First-principles data

4H-silicon carbide in P63mc, Ag substituting for Si (AgSi), 4H polytype, charge -1, spin 1, on the hexagonal site of Si, about C3v symmetry, nucleus: Si with 4 C at 1.84 to 1.90 Å, 1.84 Å from the atom with the most spin, mean of 6 alike
functional: DD-PBE0 on HSE06 geometries
remark: the isotropic part lacks core polarization
²⁹Si Fermi contact term: 6.91 MHz
²⁹Si anisotropic HFCC A_aniso (A∥ = A_iso + 2A_aniso): -0.35 MHz